Simulation summary

| Formula | System | Functional | Remark | E_TS − E(separated reactants) [eV] | Reaction barrier from the adsorbed state [eV] | Reaction energy to the adsorbed products, relative to the separated reactants [eV] | ΔE, separated reactants → separated products [eV] |
|---|---|---|---|---|---|---|---|
| amorphous HfO₂ surface bearing 6.7 OH groups per nm² | reaction [C6H5N]H* + LaCp3 → [C6H5N]La(C5H5)2* + CpH (LaCp3 = tris(cyclopentadienyl)lanthanum) at a full inhibitor layer of aniline (bound by aniline + OH* → C6H6N* + H2O; 4.2 per nm²), less one molecule per cell,, 1.19 nm² cell | rev-vdW-DF2//r2SCAN+rVV10 | not checked against measurements; one patch of a glass that a learned potential made | 0.99 | 1.92 | 0.82 | 0.40 |